{"compound": "SrMg2Cu2", "space_group": "I4/mmm", "method": "r²SCAN", "elastic constant C33 [GPa]": 73.79, "elastic constant C44 [GPa]": 22.93, "Poisson's ratio (Hill average)": 0.312, "longitudinal speed of sound in a polycrystal [km/s]": 4.290, "transverse speed of sound in a polycrystal [km/s]": 2.240, "elastic Debye temperature [K]": 266.3}
{"compound": "MnCo2Ni9", "space_group": "P4/mmm", "system": "at a pressure of 4 GPa", "method": "r²SCAN", "bulk modulus [GPa]": 222}
{"compound": "LaAu4Cd3", "space_group": "P4/mmm", "method": "GGA-PBEsol", "lowest optical phonon at the zone centre (negative if imaginary) [cm⁻¹]": -38.67}
{"compound": "MnFeCu2Te4", "space_group": "P-42m", "method": "PBEsol+DMFT", "largest lasting moment of a d shell in the paramagnet [μB]": 3.505, "largest instantaneous moment of a d shell [μB]": 3.690}